Calculated properties

formula	space group	case	theory	result
monoclinic PtCoFe2	P2/m	using the Fe2CoNi cell parameters	PBE	electronic DOS in a window of about ±0.2 eV centered on the Fermi energy 0.808 states/eV per atom; mean magnitude of the group velocity on the Fermi surface 3.223 10⁵ m/s; spin polarization P close to the Fermi level -50.64 %; largest single-site spin moment (m_max) 2.605 μB
orthorhombic TaHf3Si8	C222	-	r²SCAN+rVV10	electronic DOS in a window of about ±0.4 eV centered on the Fermi energy 0.225 states/eV per atom
tetragonal ordered Hf0.25Zr0.75O2	P-4m2	-	rev-vdW-DF2	effective mass of electrons 0.87 m0
lead monoxide	-	sheet, +1.2% in-plane uniaxial strain perpendicular to the shortest lattice vector	PET-OMAD-S (machine-learned potential)	strain energy 0.233 meV/atom; σ_2D (uniaxial, tensile positive) 0.190 N/m